Computed values

A (100) thin film of Ba3AuAg3 intermetallic (around 11 Å in thickness, indices relative to the ordered structure's axes) was studied in HISS+SOC (remark: doubtful: this k-mesh is coarse for a metal), where its workfunction equals 2.51 eV.
The (010) surface of Y2RhSi2 (C2/m) (4.2 Å film) was studied in r2SCAN, where its workfunction equals 3.37 eV.
Within PBEsol, the (001) surface plane of IrGaGe2 (iridium gallium germanide) (Cmcm) (11.7 Å thick) is found to have a workfunction of 4.46 eV.
The (10-10) surface of Ti6ZnAs2 (P-62m) (11.9 Å film) was studied in r2SCAN+D3(BJ), where its workfunction equals 3.86 eV.
A (100) thin film of CaNiPN (approximately 7 Å thick, indexed in the ordered unit cell, with Ba on the outermost Ca sites) was studied in HSE06 (remark: doubtful: this k-mesh is coarse for a metal), where its workfunction equals 2.26 eV.
Within PBEsol, the (11-20) surface plane of YScPd4Sn2 intermetallic (R-3m) (11.6 Å thick) is found to have a workfunction of 3.77 eV.
The (101) surface plane of Ti3Sb (titanium antimonide) (I4/mcm) (4.6 Å thick) was studied in LDA, where its workfunction equals 3.60 eV.
Within r2SCAN, the (11-20) surface plane of NaCrSe2 (sodium chromium selenide) (R3m) (5.6 Å thick) is found to have a workfunction of 4.44 eV.
The (0001) surface plane of IrAl3 intermetallic (P63/mmc) (7.7 Å thick) was studied in r2SCAN+rVV10, where its workfunction equals 3.59 eV.
Within r2SCAN, the (100) surface plane of Ru5Rh intermetallic (C2/m) (4.7 Å thick) is found to have a workfunction of 4.56 eV.
The (100) surface plane of Ti2Co2Cu intermetallic (P4/mbm) (10.0 Å thick) was studied in vdW-DF-cx, where its workfunction equals 3.47 eV.
Within HSEsol, the (100) surface plane of YbRu2Si2 (ytterbium ruthenium silicide) (I4/mmm) (6.2 Å thick) is found to have a workfunction of 4.42 eV.
Within HSE06, the (100) surface plane of LaPdZnGe2 (lanthanum palladium zinc germanide) (I-4m2) (4.2 Å thick) is found to have a workfunction of 4.05 eV.
Within PBEsol, Ga4NPAs2(100) (I-42m) (13.3 Å thick) is found to have a workfunction of 4.74 eV.
Within PBEsol, a (010) thin film of Mg2ZnSi (magnesium zinc silicide) (approximately 8 Å thick, indexed in the ordered unit cell, with Ca on the outermost Mg sites) is found to have a workfunction of 3.11 eV.
Within LDA, a freestanding sheet of Hf2TaS3Te3 (remark: doubtful) is found to have a workfunction of 4.91 eV.
The (001) surface plane of Pt2Cu intermetallic (I4/mmm) (16.7 Å thick) was studied in PBEsol, where its workfunction equals 5.81 eV.
Within r2SCAN, IrSbAs(001) (P21/c) (11.7 Å thick) is found to have a workfunction of 4.70 eV.
The (110) surface plane of Nb2MoZn intermetallic (P4/mmm) (6.9 Å thick) was studied in HSE06, where its workfunction equals 4.67 eV.
Within AM05, a (100) thin film of Ba2Ag intermetallic (approximately 12 Å thick) is found to have a workfunction of 1.34 eV.
Within HSE03+SOC, full-Heusler MgPd2Sb(110) (6.8 Å thick) is found to have a workfunction of 4.49 eV.
The (001) surface of Ti2Rh3 (I4/mmm) (22.4 Å film) was studied in rev-vdW-DF2, where its workfunction equals 4.65 eV.
The (111) surface of Zr3Sn (Pm-3m) (10.2 Å film) was studied in v2-sregTM, where its workfunction equals 4.24 eV.
Within r2SCAN+SOC, the (10-10) surface plane of Sr6PtBi2 intermetallic (P-62m) (22.9 Å thick) is found to have a workfunction of 2.41 eV.
The (001) surface plane of Zr2CuSi4 (zirconium copper silicide) (Cmcm) (5.5 Å thick) was studied in EV93, where its workfunction equals 3.90 eV.
The (110) surface plane of CuZnAs (copper zinc arsenide) (F-43m) (10.1 Å thick) was studied in r2SCAN+rVV10, where its workfunction equals 4.86 eV.
Within PBEsol, the (110) surface of MoMn2Ga (Fm-3m) (6.2 Å film) is found to have a workfunction of 4.81 eV.
Within SG4, the (001) surface plane of Zr2IrZn intermetallic (P21/m) (12.2 Å thick) is found to have a workfunction of 3.04 eV.
The (11-20) surface of HfTi2C2N (P3m1) (9.3 Å film) was studied in HSE03+SOC, where its workfunction equals 3.45 eV.
Within HSE06, the (100) surface of TaPd8 (I4/mmm) (12.4 Å film) is found to have a workfunction of 4.65 eV.
Within LDA, iron dinitride(010) (Pnnm) (6.8 Å thick) is found to have a workfunction of 4.57 eV.
The (100) surface plane of BaCu2Sb2 (barium copper antimonide) (P4/nmm) (4.6 Å thick) was studied in r2SCAN+SOC, where its workfunction equals 3.64 eV.